Calculated properties

## Ba₄B₂O₆BrCl (P3m1, trigonal)
HSE results
Γ-point frequency of the computational cell's topmost phonon branch: 1235 cm-1
mixing enthalpy with respect to P3̄m1 Ba₂BO₃Br and P3̄m1 Ba₂BO₃Cl: 1.748 meV atom⁻¹

## CrNb₂CN₂ (Immm, orthorhombic)
GGA-PBEsol results
electronic DOS in a window of about ±0.4 eV centered on the Fermi energy: 0.473 states/eV per atom
Hill-averaged shear modulus G_H: 162.9 GPa
E_VRH: 411.9 GPa
largest local magnetic moment (spin contribution): 1.956 μB
ν_VRH: 0.264
v_L (polycrystal): 8.157 km/s

## LiAuGe₂ (P6̄m2, hexagonal)
HSE results
remark: doubtful: the gap is so narrow that the bands may be inverted
conduction-band effective mass: 0.37 m₀

## GaSnSbTe4 (R3m)
r²SCAN results
electronic DOS in a window of about ±0.2 eV centered on the Fermi energy: 0.341 states/eV per atom

## HfTiMnNi (P4mm, tetragonal), at the lattice parameters of HfTiMnRh
GGA-PBEsol results
remark: without LO-TO splitting
top zone-centre optical mode: 293 cm-1

## La₂CuNiSb₂ (P6̄m2, hexagonal)
PBEsol+DMFT results
maximum PM-phase persistent d-shell moment: 0.069 μB
largest equal-time local magnetic moment of any d shell: 0.974 μB
QP mass enhancement: 1.088

## ordered Rb₀.₅Li₀.₅F (Cmcm, orthorhombic)
BEEF-vdW results
calculated lowest direct band-gap energy E_dir: 6.497 eV

## FrAg₄Br₅ (Immm, orthorhombic)
GGA-PBEsol results
conduction-band effective mass: 0.22 m₀

## CuAuCdSnTe₄ (I4̄, tetragonal)
r²SCAN results
atomic volume: 32 Å³ per atom

## LaMnGa (P4/nmm, tetragonal)
SevenNet-0 (machine-learned potential) results
remark: not the ground state
atomic volume: 23 Å³ per atom

## MoZrCrRu (P4mm, tetragonal)
MACE-MPA-0 (machine-learned potential) results
heat of formation: 0.0 eV atom⁻¹

## Nb₃B₂ (P4/mbm, tetragonal)
r²SCAN results
atomic volume: 13 Å³ per atom

## ordered Mg₀.₂₅Hg₀.₇₅Te (P4̄3m, cubic)
PET-OMAD-S (machine-learned potential) results
mixing enthalpy with respect to F4̄3m HgTe and F4̄3m MgTe: 10.61 meV atom⁻¹

## CdHe2HfF6 (Fm-3m)
HSE results
calculated lowest direct band-gap energy E_dir: 8.836 eV
Hill-averaged shear modulus G_H: 23.76 GPa
E_VRH: 64.07 GPa
single-crystal elastic constant C11: 154.8 GPa
single-crystal elastic constant C12: 28.15 GPa
single-crystal elastic constant C44: 10.56 GPa

## PdAl₅ (I4/mcm, tetragonal)
SG4 results
atomic volume: 17 Å³ per atom

## CsRb₃Sr₂Ca₂As₄ (Fmm2, orthorhombic), at 1.5 GPa
GGA-PBEsol results
min. optical phonon freq. at Γ (imag. as negative): 35.38 cm-1
ε_∞ (isotropic average): 6.150
mean long-wavelength refractive index: 2.480